cubic perovskite CsCdF₃; G0W0 with the Bethe-Salpeter equation (from r2SCAN); G0W0-BSE energy of the first direct exciton 7.64 eV; calculated exciton binding energy Eb accounted for in the optical band gap 0.85 eV